Computed values

## transition state in the aqueous cleavage of the Si-H bond of SiH(SiH3)2-H (a cluster model of silicon) by HF, 1 further explicit water, etchant at 1 mol/L, direct path with no adduct; at this point: Si-F forms, Si-H breaks and H transfer
ωB97M-V/SMD//B3LYP-D4 results
Si-H WBO (bond to leaving group): 0.60
intrinsic atomic orbital (IAO) charge on the Si center: 0.60 e
IAO atomic charge on the departing H atom: -0.26 e
Si-F WBO (bond being formed): 0.42

## Ba5Zr4O13 member of the Ruddlesden-Popper homologous series, stress-free
r2SCAN+rVV10 results
remark: not checked against measurements
ΔE with respect to 4 BaZrO3 in the perovskite structure + 1 BaO in the rock-salt structure: -179.3 meV per formula unit

## In-Ga-Zn oxide (amorphous, 2:1:3 metal atomic ratio), O atom (bonded to 2 In and 2 Zn; 2.90 Å from the defect) at interstitial H (charge +1; as a hydroxyl; nearest metals In at 2.5 Å, Zn at 2.6 Å, In at 2.6 Å, Zn at 2.7 Å and Zn at 2.8 Å)
DFT-r2SCAN results
remark: not checked against measurements; a learned potential made the glass; without the cell's charged background, about 0.2 eV higher per unit of positive charge; with the core hole its sign may differ
O 1s XPS binding energy shift (initial-state approximation) referenced to the mean of all O sites in the defect-free film: 0.32 eV
O 1s binding energy shift without final-state effects, relative to the same atom in the absence of the defect: 0.05 eV

## Al7GaN8 [Cm], Pt_Ga, an ordered alloy
DFT-HSE06 results
FWHM at 300 K of the luminescence from hole capture by a centre of charge -1: 0.52 eV

## S2W [P63/mmc], 2H polytype, in tension along [0001], other stresses relaxed
r2SCAN+rVV10 results
initial modulus of elasticity: 50 GPa

## rock salt AlN with Ga on 8.33% of the cation sites and Gd on 8.33% of the cation sites, stress-free, one quasi-random Al40Ga4Gd4N48 cell
r2SCAN+rVV10 results
average Bader charge of Al: 2.53 e
average Bader charge of Gd: 1.89 e
average Bader charge of Ga: 1.73 e
average Bader charge of N: -2.41 e

## tetragonal P42/nmc phase of Hf0.5Zr0.5O2 with La (6.25% of cation sites) and Gd (6.25% of cation sites), charge-balanced by vacancies on 3.12% of the O sublattice, stress-free, one quasi-random Hf14Zr14La2Gd2O62 cell
r2SCAN+rVV10 results
ECN of Gd: 7.4
mean bond length at Gd sites: 2.354 angstrom
ECN of O: 3.4
mean bond length at O sites: 2.166 angstrom

## OH-terminated α-cristobalite SiO2(101) with 4.9 single Si-OH groups per nm², band of the bend of OH bonded to Si (mixed with the Si-O stretch of O bonded to Hf and Si; the higher in wavenumber of 2 such; one mode per cell) at the reacting site before the step O-Hf(C5H5)(OH)2* + H2O → O-Hf(OH)3* + CpH (earlier: HfCp(NMe2)3 binds at O-H and loses NMe2 as HNMe2, then H2O replaces the grafted group's NMe2 with OH, releasing HNMe2 (twice)), 1.6 nm² cell
r2SCAN+rVV10 results
fraction of the band's vibrational character from the assigned motion: 55 %

## amorphous In-Zn oxide (In:Zn = 1:2), H atom (neighbours Zn at 1.59 Å (which has 3 O), Zn at 1.88 Å (3 O), In at 2.17 Å (5 O); nearest O at 2.43 and 2.53 Å) at interstitial H (charge -1; as H on metal; nearest metals Zn at 1.6 Å, Zn at 1.9 Å, In at 2.2 Å, Zn at 3.0 Å and In at 3.4 Å)
LAK on r2SCAN geometries results
remark: such values missed their lab check, which had only other elements; a learned potential made the glass; usually not the lowest form at this charge; the sign means little, as η is near 1
²H quadrupolar coupling constant (C_Q): -0.050 MHz
quadrupolar asymmetry: 0.89

## SiHCl3 adsorbed on Si-terminated C54-TiSi2(111) precovered with 3.9 (Cp) per nm², 1.82 nm² cell
rev-vdW-DF2 results
remark: this method missed its lab check on clean surfaces; a pose with a barely broken bond is lower; an adsorbed state may be short-lived; the layer has a lower arrangement that the search missed; the clean surface's cell may differ in width
change in adsorption energy relative to the clean surface (positive = weaker binding): -0.01 eV

## (001)-oriented polar orthorhombic Hf0.5Zr0.5O2 (space group Pca2_1) between short-circuited titanium-terminated TiN(111) electrodes, 8 cation planes thick, ordered alloy, rock-salt TiN strained to fit the film, abrupt single-domain model, polarization counted from cubic fluorite, with W in place of all the outermost cations and 1 O added for each outermost cation at its top interface, polarized away from the top interface
r2SCAN+rVV10 results
remark: not checked against measurements; the film became distorted at an interface
zero-field P_z of the mid-film structure (cubic fluorite reference): 37.0 μC/cm2
D at the film center: 32.2 μC/cm2
out-of-plane lattice strain in the center of the film relative to bulk under the same in-plane strain: 0.5 %
mean bulk cation–anion polar displacement along the out-of-plane direction: 0.29 angstrom

## a-GeSe2, reaction Se-Se + HBr → Se-Br + H-Se of one molecule with one Se-Se bond, at one 2.34 Å bond picked as typical, with the attacked Se bonded to 1 Se and 1 Ge, and the leaving Se to 1 Se and 1 Ge at an angle of 102° to the bond
rev-vdW-DF2 on r2SCAN+rVV10 geometries results
remark: the same calculation in r2SCAN+rVV10 missed its lab check on reaction energies; a learned potential made the glass; the attacked bond doesn't fully break
energy of reaction from the separated gas molecule and glass, negative when energetically favored: 0.14 eV

## hydroxyl-covered hexagonal La2O3(0001) bearing 10.0 OH groups per square nanometer, W atom (in F5W; bonded to 5 F, and to 2 O of the surface) of the adsorbed product of the step O-H* + WF6 → O-WF5* + HF, coverage 0.83 per nm²
PBEsol ΔSCF on r2SCAN+rVV10 geometries results
remark: not checked against measurements; one of several forms of this termination; the surface is metastable, as it has a lower form; the product may have lower forms; a little less sure, as it converged slowly; less sure for a transition metal in a compound
shift in W 4f7/2 core ionisation energy relative to tungsten attached to 6 F in WF6 gas: -5.99 eV

## zinc-blende AlP [F-43m], Ag on Al's site
DFT-r2SCAN results
Q_Bader(Ag), q = +1: 0.22 e
Q_Bader(Ag), q = -2: 0.10 e

## C interstitial in a stack of monoclinic HfO2(010) between two TiN(001) electrodes with 3.7 more O per nm², in the electrode's outer plane at interface 1, 9.4×10¹³ per cm²
DFT-PBEsol results
remark: one site in one model; not checked against measurements
formation energy at the electrode's Fermi level (against graphite): 1.91 eV

## 2×1-reconstructed (100) face of silicon with one hydrogen atom chemisorbed on every dimer atom, band of the Hf-N stretch of N bonded to two C and Hf (mixed with the rock of CH3 bonded to C; 3 modes per cell) at the reacting site after the step Si-H* + Hf(NEtMe)4 → Si-Hf(NEtMe)3* + HNEtMe, 1.2 nm² cell
rev-vdW-DF2 results
remark: not checked against measurements; the product may have lower forms
infrared intensity I_⊥ (per cell, field perpendicular to the surface plane): 2.5 km/mol

## In-Ga-Zn oxide (amorphous, 3:1:1 metal atomic ratio), O atom (bonded to 3 In and 1 Ga; 3.33 Å from the defect) at an O vacancy (charge +2; the missing O was bonded to 4 In; nearest metals In at 2.2 Å, In at 2.4 Å, In at 2.5 Å, In at 2.8 Å and Zn at 3.3 Å)
DFT-r2SCAN results
remark: such values missed their lab check; a learned potential made the glass; includes a lasting rearrangement of the glass; the sign means little, as η is near 1
electric quadrupole coupling constant C_Q of the O-17 nucleus: -1.90 MHz
quadrupolar asymmetry: 0.98

## Ru [P63/mmc], cleavage along a (0001) plane doped with W at Ru sites, 3.95 W per nm² or 1 per 4 primitive cells of the plane, neutral cell, cut between atomic planes 2.13 Å apart
DFT-r2SCAN results
remark: this method missed its lab check
change in relaxed cleavage energy per tungsten atom (energy of segregation from the crystal to the cleaved surface, negative means embrittlement): 0.19 eV
change in relaxed work of separation ΔW_sep/W_sep,0 relative to the pure crystal: 2.1 %

## In-Ga-O in the amorphous phase (In:Ga at. ratio 3:1), In atom (bonded to 6 O; 3.77 Å from the defect) at interstitial H (charge -1; as H on metal; nearest metals Ga at 1.7 Å, In at 2.3 Å, Ga at 2.9 Å, Ga at 3.2 Å and In at 3.3 Å)
DFT-r2SCAN results
remark: such values missed their lab check, which had only other elements; a learned potential made the glass; usually not the lowest form at this charge
¹¹⁵In NQCC (C_Q): 191 MHz
quadrupolar asymmetry: 0.78

## HfO2 [Pca21], Si_Hf–Ti_Hf center, charge 0, C1 symmetry, atom: the defect's Si, with 5 O as neighbours
DFT-r2SCAN results
largest eigenvalue of the on-site force-constant matrix (all other atoms held fixed): 30.7 eV/Å²
on-site force constant along the intermediate principal axis (all other atoms fixed): 25.1 eV/Å²
smallest eigenvalue of the on-site force-constant matrix with all other atoms held fixed: 15.3 eV/Å²

## wurtzite AlN, C_N–Ti_Al center, charge 0, atom: Al with 3 N at 1.90 to 1.91 Å and 1 C at 1.94 Å, 1.9 Å from the defect
PBEsol ΔSCF on r2SCAN geometries results
remark: such values missed their lab check, which had only other elements
Al 2p BE shift vs. pristine crystal: -0.45 eV

## In-Ga-Zn oxide (amorphous, 1:4:1 metal atomic ratio), Ga atom (bonded to 4 O; 3.75 Å from the defect) at interstitial H (charge -1; as a hydroxyl; nearest metals Ga at 2.4 Å, Zn at 2.5 Å, Ga at 2.8 Å, In at 2.8 Å and Zn at 3.0 Å)
LAK on r2SCAN geometries results
remark: such values missed their lab check; a learned potential made the glass; metals trap two of the electrons, and in HSE06 such forms are almost never as stable as charge +1
⁷¹Ga QCC (C_Q): 27.4 MHz

## N vacancy close to the Si3N4/GaN interface for the two polar orientations of GaN, 3.7 Å into the amorphous Si3N4 from interface 2, the N face, (000-1), of GaN against Si3N4, at a site bonded to 3 Si
TASK results
remark: one site in one model; shallow levels aren't counted; includes a wider rearrangement of the stack
equilibrium charge state with E_F = E_VBM of GaN: 3 e
most stable defect charge when the Fermi energy is at the bottom of the GaN conduction band: -1 e

## Mn solute at the fcc Cu Σ5 (001) twist boundary, substituting for Cu, 1.56 solute atoms per nm²
DFT-r2SCAN results
closest Mn-Cu approach: 2.64 angstrom
Bader charge q_B of the Mn impurity: 0.76 e
solute-induced expansion normal to the boundary (relative to the clean boundary): 0.05 angstrom
m_Mn, magnetic moment of the Mn solute: 4.08 Bohr magnetons